DFT results

Task: estimate the ωB97M-V//r²SCAN+rVV10 result for the reaction O-H* + Co(acac)2 → O-Co(acac)* + Hacac (first ligand exchange) on α-cristobalite SiO₂(101) with single silanols (one OH per surface Si) at 4.9 per nm² (1.63 nm² cell) (remark: r2SCAN+rVV10 missed its lab check on barriers).
Answer: activation barrier (from the adsorbed state) 0.48 eV, reverse barrier (from the adsorbed products) 0.01 eV and overall barrier (largest rise from any state to a later one, desorption included) 1.64 eV